{"compound": "Ga_As near the Al₂O₃/cation-terminated In₀.₅Ga₀.₅As(001) interface", "system": "interface 1 (Al₂O₃ on the upper cation-terminated (001) face of In₀.₅Ga₀.₅As), 8.0 Å into In₀.₅Ga₀.₅As, bonded to 2 Ga + 2 In", "method": "TASK", "remark": "one site in one model; one charge is only metastable; the same calculation in HSE06 missed its lab check", "(+2/+1) charge transition level above the VBM of In₀.₅Ga₀.₅As [eV]": -0.56, "(+1/0) charge transition level above the VBM of In₀.₅Ga₀.₅As [eV]": -0.29}